Simulation summary

At the DFT-r2SCAN level, Ti5C2S (space group Pmmn) (remark: the magnetic order is undecided) shows a maximum local magnetic moment of 0.09 μB, a magnetization of 0.02 T, an absolute spin polarisation at the Fermi level of 1 % and a FM stabilisation energy against the most favourable competing order of 2 meV per magnetic atom.
According to DFT-r2SCAN, Ag2MgO2 (space group P41212) has an atomic volume of 14 Å^3/atom.
At the DFT-r2SCAN level, SrSnNbN3 (space group I4mm) shows a calculated E_g (direct) of 1.78 eV.
At the r2SCAN+rVV10 level, FeCN3H6S2 (space group P21/c, no. 14) shows an atomic volume of 12 Å^3/atom.
According to r2SCAN+rVV10, BiNbO3(O2) (space group P21/m, no. 11) has an E_form of -2.0 eV per atom.
At the r2SCAN+U+rVV10 level, CoNbF6 (space group R-3, no. 148) (remark: the magnetic order is undecided) shows a maximum local magnetic moment of 2.62 μB, a magnetization of 0.00 T and a FM stabilisation energy against the most favourable competing order of -1 meV per magnetic atom.
According to r2SCAN+rVV10, CuNb2Br2F12 (010) (space group P-1, no. 2) has a surface energy γ of 0.2 J m⁻².
According to DFT-r2SCAN, CrHf3N3 (space group P4/mmm) has a compression modulus of 260 GPa.